Computed values

Calculations on Mg₂Ag₃Al (Cmcm, No. 63) with r2SCAN meta-GGA yield a C_abs/V of a small sphere in water (400–700 nm) of 12 μm²/μm³ and a C_abs/V of a small sphere in water (700–1350 nm) of 5.2 μm²/μm³. With r2SCAN meta-GGA, we obtain for BaPt₃In₄ (P4/mmm, No. 123) a number of electrons in occupied 5p states per In atom of 2.0 and an indium 5p band centre (filled states only, Fermi level at zero) of -3.48 eV. With r2SCAN shifted to the HSE06 gap, we obtain for CeAc₂UO₈ (P2/m, No. 10) a photon energy hν at the 1 per micron onset of direct absorption of 3.37 eV, a theoretical E_onset − Eg of 0.28 eV, a photon energy hν at the 10 per micron onset of direct absorption of 3.65 eV, a direct contribution to the absorption coefficient at 589 nm of 0.00 per μm and an ideal solar cell efficiency for a 0.5 μm thick absorber with direct absorption only of 1.7 %. Calculations on K₃V₂Cl₉ (P6₃/mmc, No. 194) with r2SCAN+U+rVV10 yield a local magnetic moment on V of 1.70 μB.